Calculated properties

Formula  Symmetry  System  Functional  Remark  Result
Al7BN8  Cm  Li atom occupying an Al lattice site (Li_Al), atomically ordered alloy, substitution at the 4b Wyckoff site, 4 neighbouring N atoms, average site–N distance 1.90 Å  r2SCAN with HSE06 band edges + a polaron self-interaction correction  a lower state may be missing; the host's gap may be too narrow  (1-/2-) double acceptor level above the valence band 1.95 eV; (1-/2-) double acceptor level below the conduction band 3.14 eV
alpha-quartz SiO2  P3221  N on O's site next to Zr on Si's site, in its lowest form at each charge  DD-r2SCAN  not checked against measurements  (2+/1+) double donor level above the valence band 3.25 eV